| Compound | Symmetry | Functional | Electrons per atom (filled shells, Cr 3d) | Band centre from the Fermi level (filled shells, Cr 3d) [eV] | Electrons per atom (filled shells, Fe 3d) | Band centre from the Fermi level (filled shells, Fe 3d) [eV] | Electrons per atom (filled shells, Ir 5d) | Band centre from the Fermi level (filled shells, Ir 5d) [eV] |
|---|---|---|---|---|---|---|---|---|
| CrFe14Ir | Cmmm, #65 | r2SCAN meta-GGA | 5.0 | -3.24 | 6.7 | -2.54 | 8.1 | -3.67 |